Calculated properties

Within HSE06, the H(i)–N(O) complex in low quartz (silica) (charge -1, spin 1/2, about C1 symmetry, nucleus: O with 2 Si at 1.59 to 1.66 Å, 2.58 Å from the atom with the most spin) (remark: this charge is never the stable one) is found to have an isotropic ¹⁷O hyperfine coupling a of -145 MHz, an axial ¹⁷O hyperfine coupling b (A∥ = a + 2b) of -5.54 MHz, a quadrupole coupling eQVzz/h of ¹⁷O of -5.58 MHz, a field-gradient asymmetry η of 0.27, a net spin on the atom (in its Voronoi cell) of 0.056 electrons and a net s spin on the atom (in its PAW sphere) of 0.015 electrons.
Within DD-PBE0 on HSE06 geometries, the Fe(Hf) defect in m-hafnium oxide (charge +1, spin 5/2, about C1 symmetry, nucleus: O with 1 Fe at 2.21 Å and 2 Hf at 2.21 to 2.25 Å, 2.21 Å from the atom with the most spin) is found to have an isotropic ¹⁷O hyperfine coupling a of -18.1 MHz, an axial ¹⁷O hyperfine coupling b (A∥ = a + 2b) of -24.0 MHz, a quadrupole coupling eQVzz/h of ¹⁷O of -14.3 MHz and a net spin on the atom (in its Voronoi cell) of 0.932 electrons.